Simulation summary

Within DFT-r2SCAN, CoSn-type InNi is found to have a calculated E_gap of 0.00 eV.